We ran r2SCAN meta-GGA on SrSnS2F (P4/nmm) and found that its absorption cross section per particle volume (C<sub>abs</sub>/V) for a small sphere immersed in water, 400 to 700 nm is 12 μm²/μm³ and its absorption cross section per particle volume (C<sub>abs</sub>/V) for a small sphere immersed in water, 700 to 1350 nm is 16 μm²/μm³.